Computed values

When orthorhombic platinum silicide is calculated with r²SCAN, the DOS near EF (about ±0.2 eV) is 0.217 states/eV per atom. When a FeNiSi2(010) slab (Pmn21, orthorhombic) (film 15.9 angstroms in thickness) is calculated with GGA-PBEsol (remark: doubtful), the DOS near EF (about ±0.2 eV) is 0.596 states/eV per atom. We ran rev-vdW-DF2 on a HfMo(010) slab (Cmmm, orthorhombic) (film 9.8 angstroms in thickness) and found that its DOS near EF (about ±0.2 eV) is 1.121 states/eV per atom. We ran GGA-PBE on CeSn3 (Pm-3m) and found that its DOS near EF (about ±0.2 eV) is 1.440 states/eV per atom.